Computed values

## amorphous Ga-Zn-O with Ga:Zn = 1:5, Zn atom (bonded to 4 O; 3.94 Å from the defect) at an O vacancy with one H 2.8 Å away (charge -1; as H on metal; the missing O was bonded to 1 Ga and 2 Zn; the metals nearest to the vacant site are Zn at 1.5 Å, Ga at 1.6 Å, Zn at 1.9 Å, Zn at 3.2 Å and Zn at 3.5 Å)
DFT (r2SCAN) results
remark: such values missed their lab check; a learned potential made the glass; metals trap two of the electrons, and in HSE06 such forms are almost never as stable as charge +1; the sign means little, as η is near 1
⁶⁷Zn NMR quadrupolar coupling parameter C_Q: 21.0 MHz
EFG asymmetry parameter η: 0.93

## amorphous In-Zn oxide (In:Zn = 1:2), Zn atom (bonded to 4 O; 3.64 Å from the defect) at an O vacancy holding two H (charge 0; as two H on metals; the missing O was bonded to 2 In and 2 Zn; nearest metals In at 2.1 Å, Zn at 2.2 Å, Zn at 2.4 Å, In at 2.8 Å and Zn at 3.0 Å)
LAK on r2SCAN geometries results
remark: such values missed their lab check; a learned potential made the glass; includes a lasting rearrangement of the glass; the sign means little, as η is near 1
⁶⁷Zn NMR quadrupolar coupling parameter C_Q: 12.3 MHz

## amorphous multicomponent oxide with In, Ga and Zn cations in a mole ratio of 1:2:1, Zn atom (bonded to 4 O; to 5 O without the defect; 3.72 Å from the defect) at interstitial H (charge -1; as H on metal; nearest metals Zn at 1.7 Å, Ga at 1.9 Å, Zn at 2.4 Å, Ga at 2.5 Å and In at 3.4 Å)
HSE06 on r2SCAN geometries results
remark: such values missed their lab check; a learned potential made the glass; usually not the lowest form at this charge
⁶⁷Zn NMR quadrupolar coupling parameter C_Q: -23.1 MHz

## amorphous Ga-Zn-O with Ga:Zn = 2:1, Zn atom (bonded to 4 O; 2.58 Å from the defect) at interstitial H (charge -1; as a hydroxyl; nearest metals Ga at 2.5 Å, Zn at 2.6 Å, Ga at 2.7 Å, Zn at 2.7 Å and Zn at 2.9 Å)
DFT (r2SCAN) results
remark: such values missed their lab check; a learned potential made the glass; metals trap two of the electrons; includes a lasting rearrangement of the glass
⁶⁷Zn NMR quadrupolar coupling parameter C_Q: -10.4 MHz
EFG asymmetry parameter η: 0.84

## amorphous multicomponent oxide with In, Ga and Zn cations in a mole ratio of 2:1:3, Zn atom (bonded to 4 O; to 5 O without the defect; 3.76 Å from the defect) at an O vacancy holding one H (charge -1; as H on metal; the missing O was bonded to 2 In and 2 Zn; nearest metals Zn at 1.7 Å, In at 1.8 Å, Zn at 2.0 Å, In at 2.4 Å and In at 3.5 Å)
LAK on r2SCAN geometries results
remark: such values missed their lab check; a learned potential made the glass; it may ionize in a larger cell; metals trap two of the electrons, and in HSE06 such forms are almost never as stable as charge +1
⁶⁷Zn NMR quadrupolar coupling parameter C_Q: 15.1 MHz

## amorphous Ga-Zn-O with Ga:Zn = 1:1, Zn atom (bonded to 4 O; 3.97 Å from the defect) at an O vacancy (charge 0; the missing O was bonded to 1 Ga and 2 Zn; nearest metals Ga at 1.5 Å, Zn at 1.6 Å, Zn at 1.7 Å, Zn at 3.5 Å and Zn at 3.6 Å)
LAK on r2SCAN geometries results
remark: such values missed their lab check; a learned potential made the glass
⁶⁷Zn NMR quadrupolar coupling parameter C_Q: -16.6 MHz

## amorphous In-Zn oxide (In:Zn = 5:1), Zn atom (bonded to 5 O; to 4 O without the defect; 3.47 Å from the defect) at interstitial H (charge -1; as a hydroxyl; nearest metals In at 2.6 Å, In at 2.7 Å, In at 2.7 Å, In at 3.0 Å and In at 3.1 Å)
HSE06 on r2SCAN geometries results
remark: such values missed their lab check; a learned potential made the glass; it may ionize in a larger cell; metals trap two of the electrons, and in HSE06 such forms are almost never as stable as charge +1; includes a lasting rearrangement of the glass
⁶⁷Zn NMR quadrupolar coupling parameter C_Q: 24.1 MHz

## amorphous In-Zn-O with In:Zn = 2:1, Zn atom (bonded to 4 O; to 5 O without the defect; 3.04 Å from the defect) at an O vacancy with one H 3.7 Å away (charge -1; as H on metal; the missing O was bonded to 1 In and 2 Zn; the metals nearest to the vacant site are Zn at 1.7 Å, In at 1.8 Å, Zn at 1.8 Å, Zn at 3.0 Å and In at 3.4 Å)
DFT (r2SCAN) results
remark: such values missed their lab check; a learned potential made the glass; it may ionize in a larger cell; metals trap two of the electrons, and in HSE06 such forms are almost never as stable as charge +1
⁶⁷Zn NMR quadrupolar coupling parameter C_Q: -27.5 MHz
EFG asymmetry parameter η: 0.33

## amorphous multicomponent oxide with In, Ga and Zn cations in a mole ratio of 1:3:2, Zn atom (neighbours O at 1.96, 2.07 and 2.23 Å; H at 1.56 Å; nearest metal Zn at 2.79 Å; 1.56 Å from the defect) at interstitial H (charge -1; as H on metal; nearest metals Zn at 1.6 Å, Ga at 1.9 Å, Ga at 2.7 Å, Zn at 2.7 Å and Zn at 3.6 Å)
HSE06 on r2SCAN geometries results
remark: such values missed their lab check; a learned potential made the glass; usually not the lowest form at this charge
⁶⁷Zn NMR quadrupolar coupling parameter C_Q: -37.6 MHz
EFG asymmetry parameter η: 0.68

## amorphous In-Zn-O with In:Zn = 1:5, Zn atom (bonded to 3 O; 3.77 Å from the defect) at an O vacancy holding one H (charge +1; as H on metal; the missing O was bonded to 4 Zn; nearest metals Zn at 1.9 Å, Zn at 2.0 Å, Zn at 2.1 Å, Zn at 2.1 Å and Zn at 3.5 Å)
HSE06 on r2SCAN geometries results
remark: such values missed their lab check; a learned potential made the glass
⁶⁷Zn NMR quadrupolar coupling parameter C_Q: 51.9 MHz

## amorphous In-Zn oxide (In:Zn = 1:3), Zn atom (with a share of the trapped electrons; neighbours O at 1.90 and 2.05 Å; nearest metal Zn at 2.45 Å; 1.75 Å from the defect) at an O vacancy (charge 0; the missing O was bonded to 1 In and 3 Zn; nearest metals Zn at 1.8 Å, Zn at 1.9 Å, In at 2.2 Å, Zn at 2.8 Å and Zn at 3.4 Å)
DFT (r2SCAN) results
remark: such values missed their lab check; a learned potential made the glass
⁶⁷Zn NMR quadrupolar coupling parameter C_Q: 39.8 MHz
EFG asymmetry parameter η: 0.69

## amorphous In-Ga-Zn oxide (In:Ga:Zn = 1:4:1), Zn atom (bonded to 5 O at 1.95 to 2.10 Å), defect-free, quenched sample 7
HSE06 on r2SCAN geometries results
remark: such values missed their lab check; a learned potential made the glass
⁶⁷Zn NMR quadrupolar coupling parameter C_Q: 14.8 MHz

## amorphous multicomponent oxide with In, Ga and Zn cations in a mole ratio of 5:1:6, Zn atom (bonded to 3 O; to 4 O without the defect; 3.95 Å from the defect) at interstitial H (charge -1; as a hydroxyl; nearest metals Zn at 2.6 Å, In at 2.7 Å, Ga at 2.8 Å, In at 2.9 Å and In at 2.9 Å)
HSE06 on r2SCAN geometries results
remark: such values missed their lab check; a learned potential made the glass; it may ionize in a larger cell; metals trap two of the electrons, and in HSE06 such forms are almost never as stable as charge +1
⁶⁷Zn NMR quadrupolar coupling parameter C_Q: 18.5 MHz

## non-crystalline InGaZnO4, Zn atom (bonded to 4 O; 3.87 Å from the defect) at an O vacancy with one H 2.3 Å away (charge -1; as H on metal; the missing O was bonded to 1 In and 2 Ga; the metals nearest to the vacant site are Ga at 1.5 Å, Zn at 1.6 Å, Zn at 2.3 Å, Ga at 2.5 Å and Ga at 3.0 Å)
LAK on r2SCAN geometries results
remark: such values missed their lab check; a learned potential made the glass; metals trap two of the electrons, and in HSE06 such forms are almost never as stable as charge +1; the sign means little, as η is near 1
⁶⁷Zn NMR quadrupolar coupling parameter C_Q: 20.1 MHz

## amorphous In-Zn-O with In:Zn = 1:1, Zn atom (bonded to 4 O at 1.88 to 2.04 Å), quenched structure 7, no defects
HSE06 on r2SCAN geometries results
remark: such values missed their lab check; a learned potential made the glass
⁶⁷Zn NMR quadrupolar coupling parameter C_Q: -20.6 MHz

## amorphous multicomponent oxide with In, Ga and Zn cations in a mole ratio of 1:3:6, Zn atom (bonded to 4 O at 1.95 to 2.06 Å), quenched structure 8, no defects
HSE06 on r2SCAN geometries results
remark: such values missed their lab check; a learned potential made the glass
⁶⁷Zn NMR quadrupolar coupling parameter C_Q: 8.9 MHz